Simulation summary

| Compound | Space group | Case | Theory | Result | experiment |
|---|---|---|---|---|---|
| β-gallium mononitride | - | temperature: 300, bands: hse06, carriers: electrons, doping: 19 | AMSET (r2SCAN's bands fitted to HSE06's, with spin-orbit coupling) | μ_n at room temperature from AMSET 1712 cm2/V·s; electron mobility μ_e at room temperature along the second-highest-mobility axis (AMSET) 1712 cm2/V·s; polar optical phonon (POP) fraction of intrinsic electron scattering at room temperature 84 %; Fröhlich scattering rate for electrons in the pristine material at room temperature 4.3 per ps; AMSET-calculated mobility at room temperature for an electron concentration of 10¹⁹ cm⁻³ 336 cm2/V·s; electron conductivity σ_n at room temperature (10¹⁹ electrons/cm³, AMSET) 538 S/cm | electron mobility 760 cm²/(V s) (β, 300 K) |
| AlSbO4 | P2/c | temperature: 300, carriers: electrons, doping: 19 | AMSET in r2SCAN with spin-orbit coupling | μ_n at room temperature from AMSET 254 cm2/V·s; Seebeck coefficient calculated with AMSET at room temperature and an electron concentration of 10¹⁹ cm⁻³ -137 μV/K | - |
| calcite-type indium(III) borate | - | temperature: 300, carriers: electrons, doping: 19 | AMSET in r2SCAN with spin-orbit coupling | μ_n at room temperature from AMSET 44 cm2/V·s; Seebeck coefficient calculated with AMSET at room temperature and an electron concentration of 10¹⁹ cm⁻³ -175 μV/K; AMSET power factor at room temperature and optimal electron doping 3.3 μW/(cm K²) | - |
| trigonal InSi2SCl | P3m1 | temperature: 300, bands: hse06, carriers: electrons, doping: 19 | AMSET (r2SCAN's bands fitted to HSE06's, with spin-orbit coupling) | μ_n at room temperature from AMSET 227 cm2/V·s; electron mobility μ_e at room temperature along the second-highest-mobility axis (AMSET) 245 cm2/V·s; polar optical phonon (POP) fraction of intrinsic electron scattering at room temperature 96 %; Fröhlich scattering rate for electrons in the pristine material at room temperature 24.8 per ps; AMSET-calculated mobility at room temperature for an electron concentration of 10¹⁹ cm⁻³ 167 cm2/V·s; electron conductivity σ_n at room temperature (10¹⁹ electrons/cm³, AMSET) 268 S/cm | - |
| TlIn(BO3)2 | R-3 | temperature: 300, carriers: electrons, doping: 19 | AMSET in r2SCAN with spin-orbit coupling | μ_n at room temperature from AMSET 34 cm2/V·s; Seebeck coefficient calculated with AMSET at room temperature and an electron concentration of 10¹⁹ cm⁻³ -181 μV/K; AMSET power factor at room temperature and optimal electron doping 3.5 μW/(cm K²) | - |
| monoclinic NbS2Cl2 | C2/m | temperature: 300, bands: hse06, carriers: electrons, doping: 19 | AMSET (r2SCAN's bands fitted to HSE06's, with spin-orbit coupling) | μ_n at room temperature from AMSET 12 cm2/V·s; electron mobility μ_e at room temperature along the second-highest-mobility axis (AMSET) 10 cm2/V·s; polar optical phonon (POP) fraction of intrinsic electron scattering at room temperature 86 %; Fröhlich scattering rate for electrons in the pristine material at room temperature 75.5 per ps; AMSET-calculated mobility at room temperature for an electron concentration of 10¹⁹ cm⁻³ 7 cm2/V·s; electron conductivity σ_n at room temperature (10¹⁹ electrons/cm³, AMSET) 11 S/cm | - |
| Ruddlesden-Popper dibarium stannate | - | temperature: 300, carriers: electrons, doping: 19 | AMSET in r2SCAN | μ_n at room temperature from AMSET 52 cm2/V·s; Seebeck coefficient calculated with AMSET at room temperature and an electron concentration of 10¹⁹ cm⁻³ -149 μV/K; AMSET power factor at room temperature and optimal electron doping 3.1 μW/(cm K²) | - |
| magnesium monoxide | - | temperature: 300, carriers: electrons, doping: 19 | AMSET in r2SCAN | μ_n at room temperature from AMSET 234 cm2/V·s; Seebeck coefficient calculated with AMSET at room temperature and an electron concentration of 10¹⁹ cm⁻³ -148 μV/K; AMSET power factor at room temperature and optimal electron doping 4.3 μW/(cm K²) | electron mobility 10 cm²/(V s) |